DFT results

| compound | system | functional | remark | result |
|---|---|---|---|---|
| low-density amorphous InGaZnO₄ (4.75 g/cm³) | Ga atom (neighbours O at 1.82, 1.84, 1.88 and 1.89 Å; nearest metal In at 2.79 Å; 4.7 Å from the defect) at an O vacancy (charge +1; the missing O was bonded to 3 In and 1 Ga; nearest metals In at 2.0 Å, In at 2.3 Å, In at 2.5 Å, Ga at 2.7 Å and Zn at 3.5 Å) | LAK on r2SCAN geometries | not checked against measurements; a learned potential made the glass; the isotropic part lacks core polarization; this form is never the stable one in HSE06 | isotropic hyperfine parameter for ⁶⁹Ga 73.4 MHz; smallest-magnitude principal value of the ⁶⁹Ga hyperfine tensor 69.8 MHz; intermediate-magnitude ⁶⁹Ga A-tensor principal component 70.6 MHz; ⁶⁹Ga HFC tensor principal value of greatest magnitude 79.9 MHz |
| dried a-SiO₂ with strained, exposed Si sites and 1.4 free OH/nm² | tricarbonyl(trimethylenemethane)ruthenium adsorbed on a full inhibitor layer of aniline (bound by aniline → C6H6N* + H*; 1.4 per nm²), less one molecule per cell,, 1.45 nm² surface unit cell | transition-state theory on optB88-vdW//r2SCAN+rVV10 | not checked against measurements; one patch of a glass that a learned potential made; the slab has a lower form; with estimated vibrations | activation energy for molecular desorption from the Arrhenius equation at 250 °C 0.73 eV; decadic logarithm of the molecular desorption rate constant in s⁻¹ at 150 °C 8.9; decadic logarithm of the molecular desorption rate constant in s⁻¹ at 250 °C 10.6; decadic logarithm of the molecular desorption rate constant in s⁻¹ at 350 °C 11.7 |
| reaction Ru(EtCp)(dmpd)(g) + 19 O2(g) → Ru(s) + 14 CO2(g) + 10 H2O(g) | dmpd: 2,4-dimethylpentadienyl | rev-vdW-DF2 | this method missed its lab check, putting depositions too far uphill | reaction energy (electronic) -78.53 eV; ΔG_rxn (200 °C, each gas at 1 bar) -80.50 eV; ΔG_rxn (300 °C, each gas at 1 bar) -81.00 eV; ΔG_rxn (400 °C, each gas at 1 bar) -81.51 eV |
| amorphous HfO₂ with 6.7×10¹⁴ OH/cm² | reaction O-H* + SiH3Me → O-SiH2Me* + H2 (SiH3Me = methylsilane), 1.19 nm² supercell, gas pressure 10 Pa | transition-state theory on optB88-vdW//r2SCAN+rVV10 | r2SCAN+rVV10 missed its lab check on sticking probabilities; one patch of a glass that a learned potential made; other bonds change too | log10 of the site-normalised net rate (s⁻¹) at 150 °C, parallel reactions not considered -1.3; log10 of the site-normalised net rate (s⁻¹) at 250 °C, parallel reactions not considered -1.1; log10 of the site-normalised net rate (s⁻¹) at 350 °C, parallel reactions not considered -1.0; log10 of the site-normalised net rate (s⁻¹) at 450 °C, parallel reactions not considered -0.9 |